{"compound": "Ta₂O₅", "space_group": "Cmmm", "system": "F incorporated on the O sublattice (site 2 of 3), 5% F doping", "expt.": "Ta2O5 (phase not stated): band gap 4.0 eV (n-type)", "method": "DFT-r2SCAN", "calculated widest gap in the density of states around EF [eV]": 2.308, "calculated energy gap between occupied and unoccupied states [eV]": 0.000}
{"compound": "BeCdZnTe₃", "space_group": "P3m1", "method": "mBJ", "calculated widest gap in the density of states around EF [eV]": 2.149, "calculated energy gap between occupied and unoccupied states [eV]": 2.149}